DFT results

zinc-blende LaN; r2SCAN meta-GGA; r²SCAN energy gap without spin-orbit interaction: 1.51 eV